First-principles data

Calculations on an interstitial O2 molecule in amorphous In-Ga oxide (In:Ga = 3:1) (at a site beside a void where it rests at charge 0 as a triplet O2 molecule, with O bonded to In at 2.57 Å, and O bonded to In at 2.47 Å, Fermi level at the conduction band minimum, against O2 gas) with HISS (remark: a learned potential made the glass; not checked against measurements, and a related check on crystals missed; without dispersion; one site in one model) yield a formation energy in charge state 0 of 1.61 eV, a formation energy in charge state -1 of 0.31 eV and a formation energy in charge state -2 of -0.64 eV. Calculations on interstitial Cl in amorphous In-Ga-Zn oxide (In:Ga:Zn = 3:1:1) (at a site where it rests at charge -1 as a chloride ion, with Cl bonded to In at 2.66 Å, In at 2.77 Å, Fermi level at the conduction band minimum, against ½Cl2) with HISS (remark: a learned potential made the glass; not checked against measurements; one site in one model; includes a lasting rearrangement of the glass) yield a formation energy in charge state -1 of -1.42 eV. With RPBE//rev-vdW-DF2, we obtain for H* on Si-terminated TiSi(210) (lattice constants b < c < a) (remark: the same calculation in rev-vdW-DF2 missed its lab check) a formation energy E_f with respect to gaseous H2 of -0.08 eV. Calculations on an O vacancy in amorphous In-Zn oxide (In:Zn = 1:3) (mean over 11 sites with 1 In + 3 Zn around the O site, Fermi level at the conduction band minimum, against ½O2) with DFT-HSE06 (remark: a learned potential made the glass; not checked against measurements; some of its traps are shallow in r2SCAN, and may ionise in a larger cell) yield a formation energy in charge state 0 of 3.53 eV. Calculations on Cl on O's site in amorphous InGaZnO4 of low density (4.75 g/cm³) (mean over sites, Fermi level at the conduction band minimum, against ½Cl2 and ½O2) with DFT-HSE06 (remark: a learned potential made the glass; not checked against measurements) yield a formation energy in charge state +1 of 1.62 eV. With DD-PBE0, we obtain for an interstitially incorporated O2 molecule in amorphous indium-gallium oxide (In:Ga molar ratio of 1:1) (site: beside a void, form at q = 0: triplet O2, metal bonds: none on either O, E_C − E_F = 0 eV, reference: O2(g)) (remark: a learned potential made the glass; not checked against measurements, and a related check on crystals missed; without dispersion; one site in one model) a formation energy in charge state 0 of 1.76 eV, a formation energy in charge state -1 of 0.44 eV and a formation energy in charge state -2 of -0.62 eV. Calculations on an O vacancy near the interface of amorphous Hf0.5Zr0.5O2 on amorphous SiO2 (5.6 Å into the amorphous Hf0.5Zr0.5O2 from interface 1, at a site bonded to 3 Zr, Fermi level at the VBM of amorphous Hf0.5Zr0.5O2, against O2 molecules) with HISS (remark: one site in one model; not converged with the cell's size; not checked against measurements) yield a defect formation energy in charge state -1 of 11.74 eV. Calculations on TiCpCl2 adsorbed on Si-terminated C49-TiSi2(021) (axes a < c < b) with optB88-vdW//rev-vdW-DF2 (remark: the same calculation in rev-vdW-DF2 missed its lab check; the surface itself rearranges) yield a ΔE_form (ref. Ti(s), CH4(g), HCl(g), H2(g)) of -0.01 eV. With RPBE//rev-vdW-DF2, we obtain for Ir(cyclo[CCH2CH2CHCHCH2CH2CH])(MeCp) adsorbed on Ir(111) precovered with 5.0 O per nm² (1.61 nm² cell) (remark: the same calculation in rev-vdW-DF2 missed its lab check on clean surfaces) a reaction energy of formation from solid iridium, gaseous CH4 and gaseous H2 of 17.48 eV and a change in adsorption energy relative to the clean surface (positive = weaker binding) of 0.99 eV. Calculations on a N2 molecule at an interstitial site in amorphous InGaZnO with an In:Ga:Zn ratio of 2:1:1 (adjacent to a void, where the 0 charge state is an intact N2 molecule with one N coordinated to no cation and the other to Zn at 2.43 Å, E_F at the conduction band edge, with respect to gaseous N2) with HSE06 (relaxed in HSE06) (remark: a learned potential made the glass; not checked against measurements; without dispersion; one site in one model) yield a formation energy in charge state 0 of 0.53 eV. Calculations on BH adsorbed on Mo(110) with an Cl precoverage of 8.9 nm⁻² (1.12 nm² surface supercell) with RPBE//rev-vdW-DF2 (remark: the same calculation in rev-vdW-DF2 missed its lab check on clean surfaces) yield an E_f (vs. BH3(g), H2(g)) of -0.42 eV and a change in adsorption energy relative to the clean surface (positive = weaker binding) of 0.94 eV. With optB88-vdW//rev-vdW-DF2, we obtain for Ru(cyclo-CH2CHCHCHCHCH)(C6H6) adsorbed on the Ru(10-11) surface (remark: the same calculation in rev-vdW-DF2 missed its lab check) a reaction energy of formation from solid ruthenium, gaseous CH4 and gaseous H2 of 9.08 eV. Calculations on surface-bound CH3CH2CH2 on silicon-terminated Mo3Si(110) with r2SCAN+rVV10//rev-vdW-DF2 (remark: the same calculation in rev-vdW-DF2 missed its lab check) yield an E_f (vs. CH4(g), H2(g)) of 1.43 eV. With RPBE//rev-vdW-DF2, we obtain for SiClI2 adsorbed on Mo/Si-terminated tetragonal MoSi2(110) (remark: the same calculation in rev-vdW-DF2 missed its lab check) a reaction energy of formation from gaseous HCl, SiH4, HI and H2 of -3.35 eV. With HISS, we obtain for O at an interstitial site in amorphous Ga-Zn oxide (Ga:Zn = 2:1 at. ratio) (at a site where it rests at charge 0 as a peroxide ion, with O bonded to Ga at 1.89 Å, Ga at 2.00 Å, Zn at 2.45 Å, and O bonded to Zn at 1.97 Å, Ga at 2.07 Å, Fermi level at the conduction band minimum, against ½O2) (remark: a learned potential made the glass; not checked against measurements, and a related check on crystals missed; a single hole may be bound too weakly; one site in one model) a formation energy in charge state -1 of -0.10 eV. Calculations on surface-bound CNH2 on silicon-terminated Mo5Si3(110) with optB88-vdW//rev-vdW-DF2 (remark: the same calculation in rev-vdW-DF2 missed its lab check) yield a formation energy relative to CH4(g), NH3(g) and H2(g) of 0.85 eV. With DFT-r2SCAN, we obtain for substitutional N on the O site in amorphous Ga-Zn-O (Ga:Zn = 1:5) (O site originally coordinated by Ga (1.81 Å) and two Zn (1.86, 1.92 Å), E_F at the CBM, referenced to ½N2 and ½O2) (remark: a learned potential made the glass; not checked against measurements, and a related check on crystals missed; one site in one model) a formation energy in charge state -1 of 4.16 eV. Calculations on hydrogen adatom on the (111) surface of platinum with r2SCAN+rVV10//rev-vdW-DF2 (remark: the same calculation in rev-vdW-DF2 missed its lab check) yield a formation energy E_f with respect to gaseous H2 of -0.61 eV. With DFT-HSE06, we obtain for the H interstitial at SiO2/4H-SiC interfaces on the two polar faces (2.0 Å into the amorphous SiO2 from interface 2, the C face, (000-1), of 4H-SiC against SiO2, bonded to 1 O at charge +1, bonded to 1 C at charge -1, Fermi level at the VBM of 4H-SiC, against H2 molecules) (remark: one site in one model; not checked against measurements) a defect formation energy in charge state +1 of -0.82 eV. Calculations on a N2 molecule at an interstitial site in amorphous InGaZnO with an In:Ga:Zn ratio of 3:2:1 (void-adjacent site where it sits as molecular N2 in charge state 0, neither N bonded to a metal, E_F at the CBM, relative to N2 gas) with HSE06 (relaxed in HSE06) (remark: a learned potential made the glass; not checked against measurements; without dispersion; one site in one model) yield a formation energy in charge state 0 of 2.08 eV. With r2SCAN+rVV10//rev-vdW-DF2, we obtain for Si(CH3)(OCH(CH2N(CH3)2)(CH3)) adsorbed on Cu(111) (remark: the same calculation in rev-vdW-DF2 missed its lab check) a formation energy with gas-phase CH4, SiH4, H2O, NH3 and H2 molecules as reference of 3.20 eV. Calculations on RhO_ads on rhodium (211) with optB88-vdW//rev-vdW-DF2 (remark: the same calculation in rev-vdW-DF2 missed its lab check) yield a reaction energy of formation from solid rhodium, gaseous H2O and gaseous H2 of 0.27 eV. With optB88-vdW//rev-vdW-DF2, we obtain for CH3C_ads on tungsten (110) (remark: the same calculation in rev-vdW-DF2 missed its lab check) an E_f (vs. CH4(g), H2(g)) of 0.48 eV. With HSE06 (relaxed in HSE06), we obtain for an O2 molecule at an interstitial site in amorphous InGaZnO with an In:Ga:Zn ratio of 4:2:3 (at a site beside a void where it rests at charge 0 as a triplet O2 molecule, with O bonded to Zn at 2.35 Å, and O bonded to Zn at 2.41 Å, Fermi level at the conduction band minimum, against O2 gas) (remark: a learned potential made the glass; not checked against measurements, and a related check on crystals missed; without dispersion; one site in one model) a formation energy in charge state 0 of 1.48 eV, a formation energy in charge state -1 of 1.01 eV and a formation energy in charge state -2 of 1.22 eV.